First-principles data

crystal & symmetry & system & theory & result \\
\hline
CsSiHSe & P21/m & (001) surface & r2SCAN+rVV10 & surface energy σ 0.19 J/m^2 \\
K3Ag3As2(0001) slab & R-3m, rhombohedral & - & HSE06, with the vacuum from r2SCAN+rVV10 & ionization potential from the HSE06 hybrid functional 2.87 eV; depth of the HSE06 conduction band minimum below the vacuum level 1.23 eV \\
Nb3Os & Fm-3m & - & PET-MAD, in a cluster expansion on structures that the potential relaxed and DFT didn't & chemical ordering energy from a cluster expansion fitted to a machine-learning potential 83 meV/atom \\
AgGaP2S6 & C2, monoclinic & - & optB86b-vdW & V/N 20.6 Å^3/atom \\
LiWSbO6 & P312, trigonal & - & HSE06 hybrid DFT & calculated band gap 3.67 eV \\
Si: silicon with 2 As added and 3 Si removed, structure 641de4 & - & - & PBEsol & energy change from the start -0.46 eV \\
GaAs: GaAs with 1 B and 2 H added, and 1 Ga removed, in charge state −2, structure dc8f55 & - & - & PBEsol & energy change from the start -0.11 eV \\
Mg2Ti2C & P-3m1, trigonal & - & r2SCAN meta-GGA & net magnetic moment μ 0.00 Bohr magnetons per atom \\